Calculations on orthorhombic La4RuPd3 (space group #25) with r2SCAN yield a ΔE_f of -0.69 eV/atom.